Computed values

Task: estimate the HSE06 ΔSCF on r²SCAN+rVV10 geometries result for an O atom (in C5MoO5; bonded to C, and to Si of the surface; O-C 1.27 Å, O-surface Si 1.84 Å) of reacted Mo(CO)6 (split into C5MoO5 (on N and Si) and CO (on N and Si)) on bare β-Si3N4(0001) (coverage 0.67 per nm²) (remark: not checked against measurements; the surface is metastable, as it has a lower form; other products may be lower).
Answer: shift in O 1s binding energy from O bonded to C in gaseous hexacarbonylmolybdenum -1.46 eV

Q: What does LAK ΔSCF on r²SCAN geometries give for an O atom (of a hydroxyl; neighbours Zn at 1.93 Å (which has 4 O), Zn at 2.08 Å (5 O), Zn at 2.14 Å (5 O); H at 0.976 Å; 0.98 Å from the defect) at interstitial H (charge -1; as a hydroxyl; nearest metals Zn at 2.3 Å, Zn at 2.4 Å, Zn at 2.5 Å, Zn at 2.6 Å and In at 2.8 Å) in a-In–Ga–Zn–O with cation ratio In:Ga:Zn = 2:1:3 (remark: a learned potential made the glass; metals trap two of the electrons, and in HSE06 such forms are almost never as stable as charge +1; includes a lasting rearrangement of the glass; without the cell's charged background, about 0.2 eV higher per unit of positive charge)?
A: The XPS chemical shift ΔE_b of the O 1s level relative to its mean in the defect-free film is 1.27 eV.